KNa₂ZnH₅ (Immm), -1.5% biaxial strain in the (001) plane by PBEsol+D3 => average volume per atom 11.9 A^3/atom
ZrTaFe2 (P4/mmm) by rMS-RPBEl => average volume per atom 15.1 A^3/atom